Within LC-ωPBE-D3(BJ)/SMD//B3LYP-D4, the solution-phase oxidation by HO$_{2}$⁻ of the Si–Ge linkage in SiH$_{2}$(GeH$_{3}$)–GeH$_{3}$ (a cluster mimicking SiGe, with water as solvent) (3 additional explicit water molecules, 1 M etchant, stepwise oxidation) (remark: this method missed its lab check; ωB97M-V's barriers for Ge and SiGe are far above those from measured etch rates) is found to have a largest free energy barrier at 25 °C measured from the reactants or any preceding minimum of 84.6 kJ mol⁻¹ and a log10(k$_{Eyring}$/s⁻¹) per bond at 25 °C with 1 mol/L etchant of -2.0. Within r2SCAN, a Zn atom (bonded to 5 O; 2.86 Å from the defect) at an O vacancy holding two H (charge 0; as two H on metals; the missing O was bonded to 2 In and 2 Zn; nearest metals Zn at 1.8 Å, In at 2.2 Å, In at 2.4 Å, Zn at 3.0 Å and Ga at 3.4 Å) in amorphous oxide with a metal composition of In:Ga:Zn = 1:1:2 (remark: such values missed their lab check; a learned potential made the glass) is found to have a ⁶⁷Zn C_Q of 19.3 MHz and an asymmetry parameter of the nuclear quadrupole interaction of 0.16. the elementary step CN_ads → C$_{ads}$ + N_ads at the Al-terminated Al$_{3}$Ta(110) surface was studied in rev-vdW-DF2 (remark: not checked against measurements), where its ΔE$_{rxn}$ (species adsorbed separately) equals 0.29 eV. the surface reaction Co(CH$_{2}$CHCH$_{2}$)(ads) + H(ads) → Co(ads) + CH$_{3}$CHCH$_{2}$(ads) on CoAl(110), Al/Co-terminated was studied in optB88-vdW//rev-vdW-DF2 (remark: the same calculation in rev-vdW-DF2 missed its lab check; the program warned about an electronic state), where its transition-state energy relative to the separately adsorbed reactants equals 1.49 eV.